Computed values

With revPBE0, we obtain for Ga3 In1 Te10 (space group Cm) (remark: doubtful: it includes the strain energy of another functional's geometry) an energy of mixing from In2Te5 and Ga2Te5 in the Cc structure of 5.355 meV/atom.